Computed values

CeCoGa (20-1) surface (C2/m, no. 12), spin polarisation off; DFT (PBEsol); γ_surf 1.4 J/m^2
MnW6O12 (12-32) surface (R-3, no. 148); r2SCAN meta-GGA (remark: perhaps lowered by a distortion); γ_surf 2.2 J/m^2
Ag15MgCd8AlGe7Se32 (001) surface (P1, no. 1); r2SCAN meta-GGA; γ_surf 0.4 J/m^2
CuInPb2 (103) surface (P4/nmm, no. 129); r2SCAN meta-GGA; γ_surf 0.4 J/m^2